Calculated properties

crystal  symmetry  case  method  remark  result
aqueous [Hf(SO4)2(H2O)4]  -  dodecahedral, singlet, ligand bound by 4 sulfuryl O; ligand, in any protonation state: sulfate  B3LYP-D4/C-PCM with no outer waters  -  oxygen–hydrogen bond length for the most positive hydrogen 0.972 Å; ZPE correction 353.0 kJ/mol; number of atoms coordinated to Hf 8
polar orthorhombic (Pca2_1) Hf0.5Zr0.5O2, Y on 6.25% of cation sites, Gd on 6.25% of cation sites, compensating O vacancies on 3.12% of O sites  -  stress-free, one quasi-random Hf14Zr14Y2Gd2O62 cell  r2SCAN+rVV10  -  volumetric mass density 7.955 g/cm3; effective polar phonon frequency 287 cm-1
amorphous 2:3:1 indium-gallium-zinc oxide  -  In atom (neighbours O at 2.02, 2.05, 2.06 and 2.13 Å; nearest metal Ga at 3.24 Å; 2.78 Å from the defect) at an O vacancy (charge +1; the missing O was bonded to 2 In and 2 Ga; nearest metals Ga at 1.9 Å, In at 2.3 Å, Ga at 2.5 Å, In at 2.8 Å and In at 3.6 Å)  HSE06 on r2SCAN geometries  a learned potential made the glass; it may ionize in a larger cell; this form is never the stable one in HSE06  s-projected atomic spin population (PAW sphere) 0.003 electrons; on-site p spin magnetisation within the PAW radius 0.002 electrons; d-orbital spin population in the atom's PAW sphere 0.001 electrons
one N atom replacing one O atom in amorphous In-Zn oxide (In:Zn atomic ratio 2:1)  -  at an O site originally bonded to Zn at 2.07 Å, Zn at 2.10 Å, In at 2.17 Å, In at 2.32 Å  HISS  a learned potential made the glass; not checked against measurements, and a related check on crystals missed; a single hole may be bound too weakly; one site in one model  effective electron correlation energy (U) 0.08 eV
amorphous SiO2 with 4.1 OH/nm²  -  reaction O-H* + SiH(NMe2)3 → O-SiH(NMe2)2* + HNMe2 (SiH(NMe2)3 = tris(dimethylamino)silane) at a full inhibitor layer of (dimethylamino)trimethylsilane (bound by SiMe3(NMe2) + H* → SiC3H9* + C2H7N; 2.8 per nm²), 1.45 nm² cell, gas at 10 Pa  transition-state theory on optB88-vdW//r2SCAN+rVV10  not checked against measurements; a higher saddle may lie on the way; an unconfirmed saddle; one patch of a glass that a learned potential made; the slab has a lower form; with estimated vibrations  Arrhenius activation energy at 250 °C, relative to the adsorbed state 2.21 eV; log10 of the first-order rate constant for reaction of the adsorbed species, in s⁻¹, at 250 °C -10.4; log10 γ (γ = reaction probability per collision) at 250 °C -21.6
amorphous 2:1:2 indium-gallium-zinc oxide  -  O atom (neighbours In at 2.05 Å (which has 6 O), In at 2.14 Å (5 O), In at 2.17 Å (4 O); 2.58 Å from the defect) at an O vacancy holding two H (charge 0; as two H on metals; the missing O was bonded to 2 In and 2 Zn; nearest metals In at 2.2 Å, In at 2.2 Å, Zn at 2.6 Å, Zn at 3.1 Å and In at 3.7 Å)  HSE06 ΔSCF on r2SCAN geometries  not checked against measurements; a learned potential made the glass  XPS chemical shift ΔEb of the O 1s level relative to its mean in the defect-free film -0.79 eV
Cr-doped tetragonal (P42/nmc) Hf0.5Zr0.5O2 with Cr on 12.5% of cation sites and compensating vacancies on 3.12% of O sites  -  stress-free, one quasi-random Hf14Zr14Cr4O62 cell  r2SCAN+rVV10  the tetragonal cell is distorted, and is tetragonal only on average  mean net Bader charge of Cr 1.87 e; mean net Bader charge of Hf 2.73 e; mean net Bader charge of Zr 2.69 e; mean net Bader charge of O -1.34 e
amorphous Ga-Zn mixed oxide with a molar Ga-to-Zn ratio of 1:1  -  Ga atom (bonded to 5 O; 3.65 Å from the defect) at an O vacancy holding one H (charge -1; as H on metal; the missing O was bonded to 1 Ga and 3 Zn; nearest metals Ga at 1.5 Å, Zn at 1.7 Å, Zn at 1.8 Å, Zn at 2.0 Å and Ga at 3.3 Å)  DFT (r2SCAN)  not checked against measurements; a learned potential made the glass; metals trap two of the electrons, and in HSE06 such forms are almost never as stable as charge +1; without the cell's charged background, about 0.2 eV higher per unit of positive charge; with the core hole its sign may differ  Ga 1s binding energy shift in the initial-state approximation, relative to the Ga mean in the pristine film 0.10 eV; Ga 1s BE shift (initial state only, same atom, defective minus pristine) 0.00 eV
low-density a-InGaZnO4 model with ρ = 5.53 g·cm⁻³  -  O atom (neighbours In at 2.06 Å (which has 6 O), In at 2.12 Å (5 O), In at 2.13 Å (6 O); 3.21 Å from the defect) at an O vacancy (charge +1; the missing O was bonded to 3 In and 1 Ga; nearest metals In at 1.7 Å, Ga at 2.0 Å, In at 2.5 Å, In at 2.5 Å and Zn at 3.3 Å)  LAK on r2SCAN geometries  a learned potential made the glass; this form is never the stable one in HSE06  s-projected atomic spin population (PAW sphere) 0.004 electrons; on-site p spin magnetisation within the PAW radius 0.047 electrons
4H-silicon carbide  P6_3mc  Cu_Si defect, 4H polytype, charge -2, spin 1/2, on the hexagonal site of Si, about Cs symmetry, nucleus: Cu with 4 C at 2.01 to 2.05 Å, part of the defect and with the most spin  hybrid DFT (HSE06)  not checked against measurements  ⁶³Cu quadrupole coupling constant CQ 90.1 MHz; η_EFG 0.49
silicon (100)-(2×1) with coadsorbed OH and H (one of each per dimer, non-alternating along the row) after replacement of OH with fluorine to a coverage of 0.8 × 10¹⁴ atoms/cm²  -  recoil ejection of F from the surface, kick along the outward normal to the F atom, which has 1 F-Si bond to the surface and lies 0.59 Å below the highest atom, 1.18 nm² cell at 0 K, one trajectory after a recoil of 6.737 eV  r2SCAN molecular dynamics  -  restoring force on F at 6.8 fs 3.69 eV/Å; restoring force on F at 14.87 fs 2.89 eV/Å; restoring force on F at 23.87 fs 2.03 eV/Å; restoring force on F at 34.37 fs 1.14 eV/Å; restoring force on F at 49.37 fs 0.50 eV/Å; restoring force on F at 64.37 fs 0.21 eV/Å
SnI⁻ formation by electron attachment to gas-phase SnI2 with loss of a neutral iodine atom  -  -  CCSD(T)//ωB97X-D3(BJ)  not checked against measurements  thermodynamic threshold energy at 0 K 1.03 eV